According to DFT-PBE, rhombohedral C2 Ta3 (space group R3m, no. 160) has a formation energy per atom of -0.6 eV/atom.
According to SevenNet-l3i5 (machine-learned potential), trigonal Co1 Ni1 Te2 (space group P-3m1, no. 164) (uniaxial [0001] strain of -1%) has an energy difference ΔE with respect to the unstrained lattice of 0.886 meV per atom and a stress along the uniaxial loading direction (positive for tension) of -1.576 GPa.
At the DFT-PBE level, Zr2TiPdSi4 (space group Pm) (-3.6% biaxial strain in the (001) plane, other dimensions held) shows an electronic density of states near the Fermi level (within about 0.2 eV) of 0.574 states/eV per atom, an energy difference ΔE with respect to the unstrained lattice of 47.00 meV per atom and an average in-plane stress (tensile positive) of -13.15 GPa.
At the DFT-PBE level, hexagonal Au2 Hg1 In1 (space group P-6m2, no. 187) (external pressure of 0.5 GPa) shows an electronic density of states near the Fermi level (within about 0.4 eV) of 0.374 states/eV per atom.
According to DFT-PBE, orthorhombic S5 Ta2 (space group Cmmm, no. 65) has a formation energy per atom of -0.7 eV/atom.
At the GW (G₀W₀@PBEsol) level, tetragonal Al2 As3 Ga2 Sb1 (space group P-4m2, no. 115) shows a calculated minimum vertical band gap of 1.359 eV.
According to GW (G₀W₀@PBE), trigonal Cd1 Mg2 O4 Zn1 (space group P3m1, no. 156) (+3.6% isotropic strain within the (11-20) plane) has a calculated minimum vertical band gap of 1.493 eV.
At the DFT-PBEsol level, rhombohedral Al1 Fe1 La2 O6 (space group R-3, no. 148) (uniaxial [0001] strain of -1.5%) (remark: doubtful) shows a net spin moment of 0.2 μ_B/atom.
According to DFT-PBE, rhombohedral B2 N1 P1 (space group R3m, no. 160) (+1% isotropic strain within the (0001) plane) has a unit-cell edge length a of 2.943 angstrom, a lattice parameter c of 14.44 angstrom, a mass per unit volume of 3.063 g/cm³, an average nearest-neighbor distance ⟨dNN⟩ of 1.701 angstrom, a smallest first-neighbour distance of phosphorus of 1.865 angstrom and a distance from phosphorus to the furthest atom in its first coordination sphere of 1.962 angstrom.
At the DFT-PBEsol level, Ta3NbN4O4 (space group Cm) (remark: doubtful) shows an electron effective mass of 0.90 m0.
At the DFT-PBE level, rhombohedral Al1 In3 O6 (space group R3, no. 146) shows a formation energy per atom of -1.9 eV/atom.
According to DFT (LDA), tetragonal Ag1 Cu1 (space group P4/mmm, no. 123) (uniaxial [001] strain of -1.5%) has an atomic volume of 14 Å3/atom.